Calculated properties

ilmenite-type TlSbO3 (R-3) / r2SCAN+rVV10 / heat of formation -1.43 eV/atom
RbZnBP2O8 (P-1) / r²SCAN / heat of formation -2.41 eV/atom
Ba2YScO5 (Cmc21) / r²SCAN / heat of formation -3.37 eV/atom
In3HfF7 (Cm, No. 8) / r2SCAN+rVV10 / heat of formation -2.82 eV/atom
strontium oxide (Pm-3m, No. 221) / r²SCAN / heat of formation -2.60 eV/atom [lab value: SrO (rock salt, Fm-3m): formation enthalpy = -141 kcal/mol, or -3.06 eV/atom]
AlB2-type zirconium diboride / r²SCAN / heat of formation -1.06 eV/atom [lab value: formation enthalpy = -308.78 kJ/mol]
MgP6N12H4 (Cmce, No. 64) / r²SCAN / heat of formation -0.61 eV/atom
La2Te5 (Cmcm) / r2SCAN+rVV10 / heat of formation -1.42 eV/atom